Crystal, Space group, Functional, net transport spin polarization along the majority-spin direction [%], Minimum directional plasma frequency [eV], Highest Drude plasma frequency along any direction [eV], "Bulk resistivity times mean free path, ρ0λ [10⁻¹⁶ Ω m²]", ρλ along the best axis [10⁻¹⁶ Ω m²], "Resistivity × electron MFP, worst axis [10⁻¹⁶ Ω m²]"
MgCu₄In, F4̄3m, r2SCAN, 0.00, 6.92, 6.92, 8.5, 8.5, 8.5
LuRu₂P₂, I4/mmm, r2SCAN, 0.00, 3.81, 5.36, 15.9, 11.5, 19.6